DFT results

Crystal & Symmetry & Method & Result \\
\hline
tetragonal CuGa$_{2}$Ir$_{2}$NiTi$_{2}$ & P-4m2 & r2SCAN & D(E$_{F}$) with spin-orbit interaction 0.44 per eV per atom \\
triclinic CLaNi & P-1 & r2SCAN & CIELAB lightness 73; a* coordinate in CIELAB color space -1; CIE 1976 b* coordinate 4; chroma in the CIE L*a*b* colour space 4 \\
orthorhombic Ag$_{5}$Sr$_{2}$Zn$_{4}$ & Fmmm & r2SCAN & ρλ product along the least favorable axis 20.4 ×10⁻¹⁶ Ω m² \\
Sc2AuZn & Pmmn & r2SCAN & ε$_{2}$ at 0.5 eV excluding the intraband (Drude) term 50; ε$_{2}$ at 0.75 eV excluding the intraband (Drude) term 68; ε$_{2}$ at 1 eV excluding the intraband (Drude) term 28; ε$_{2}$ at 1.25 eV excluding the intraband (Drude) term 15; ε$_{2}$ at 1.5 eV excluding the intraband (Drude) term 13; ε$_{2}$ at 2 eV excluding the intraband (Drude) term 12 \\
triclinic O$_{12}$Pu$_{3}$Rb$_{2}$Sr & P-1 & r2SCAN & E above hull 18 meV atom⁻¹; atomisation energy per atom 5.21 eV/atom; density 6.48 g/cm^3; energy of formation including the spin-orbit interaction -2.680 eV/atom \\
RuSi4P4 & P1 & r2SCAN & hole band mass in a direction inclined at 44° to [001] 0.79 m₀; m$_{h}$* (42° from b) 1.4 m₀; m$_{h}$* (19° from a*) 2.1 m₀ \\
monoclinic Ag$_{2}$La$_{3}$Pd$_{4}$ & C2/m & r2SCAN & real part of the dielectric function at 633 nm -2.3; imaginary part of the relative permittivity at 633 nm 14 \\
Y3Cu2Au & P4/mmm & r2SCAN & 450 nm reflectance 30 %; 550 nm reflectance 37 %; 633 nm reflectance 53 %; 650 nm reflectance 57 % \\
monoclinic Cl$_{6}$CuRa$_{2}$ & P2$_{1}$/c & r2SCAN+rVV10 & hole effective mass along b 11 m₀; m* of holes at 8° from the normal to (001) 15 m₀; effective hole mass along a direction 8° from the a axis 17 m₀ \\
Pb3(B3O7)(NO3) & Pnma & r2SCAN shifted to the HSE06 gap & long-wavelength refractive index 1.88; electronic contribution to the dielectric constant 3.55; real part of the complex refractive index at 589 nm 1.92; static electronic birefringence 0.132; refractive-index anisotropy at 589 nm 0.145; Abbe value 31 \\
monoclinic Cr$_{3}$CuO$_{8}$ & C2/m & r2SCAN+U & formation energy from the elements -1.7 eV/atom \\
HgC2NH2I2 & P-1 & r2SCAN+rVV10 shifted to the HSE06 gap & refractive index for 589 nm light polarised at an angle of 44° to the a-axis 1.97; refractive index n at 23° from [010] (λ = 589 nm) 2.00; index of refraction at 589 nm for light polarized 27° from the c-axis 2.40 \\